r2SCAN+rVV10 gives the band of the Si-C stretch of CH3 bonded to Si (mixed with the symmetric Si-N stretch of NH bonded to two Si; one mode per cell) at the reacting site after the step N-H* + SiMe3Cl → N-SiMe3* + HCl on β-Si<sub>3</sub>N<sub>4</sub>(0001) (NH<sub>2</sub>: 6.0 nm⁻², NH: 6.0 nm⁻²) (1.5 nm² supercell) (remark: not checked against measurements; the product may have lower forms; less sure, as it couples to atoms that were held) an IR intensity per cell with the field normal to the surface of 2.9 km/mol.
r2SCAN+rVV10 gives the band of the antisymmetric deformation of CH3 bonded to Si (2 modes per cell) at the reacting site after the step SiH3CH3(g) → SiH2CH3* + H* (at two bonded surface atoms (bare Ge and bare Ge)) on otherwise H-terminated Si(110) (1.3 nm² supercell) (remark: not checked against measurements; the product may have lower forms) an IR intensity per cell with the field normal to the surface of 0.9 km/mol.